DFT results

At the PBEsol level, AlIr<sub>2</sub>ZrY (F222, #22) shows a computed energy band gap of 0.00 eV. At the PBEsol level, WPtAu (P4/nmm) shows a lowest ω<sub>opt</sub>(Γ) (< 0 if imaginary) of 38.30 cm⁻¹.